Calculated properties

In2GaP3 (Cc)
functional: DFT-r2SCAN
remark: doubtful: it includes the strain energy of another functional's geometry
energy relative to the Imm2 order: -3.218 meV/atom

AlScInN3 (C2/c), C2 ordered phase, 71% dissimilar pairs
functional: DFT-PBEsol
energy relative to the Imm2 order: -4.325 meV/atom

Al3P2As (Cc)
functional: PBE0
remark: doubtful: it includes the strain energy of another functional's geometry
energy relative to the Imm2 order: -0.343 meV/atom

In2GaAsSb2 (C2/m), C2 ordered phase, 50% dissimilar pairs
functional: TPSS
remark: doubtful: it includes the strain energy of another functional's geometry
energy relative to the Imm2 order: -0.032 meV/atom

In2GaN3 (Cm)
functional: DFT-r2SCAN
remark: doubtful: it includes the strain energy of another functional's geometry
energy relative to the Imm2 order: 16.42 meV/atom

In2Ga2AlP5 (F222)
functional: PBEsol+D3(BJ)
remark: doubtful: it includes the strain energy of another functional's geometry
energy relative to the Imm2 order: -2.800 meV/atom

NaLaZr2O6 (Pmma), Pmma ordered phase, 33% dissimilar pairs
functional: DFT (LDA)
remark: doubtful: it includes the strain energy of another functional's geometry
energy relative to the Imm2 order: -27.75 meV/atom

MgZn2S3 (Cc)
functional: DFT-PBE
remark: doubtful: it includes the strain energy of another functional's geometry
energy relative to the Imm2 order: -0.324 meV/atom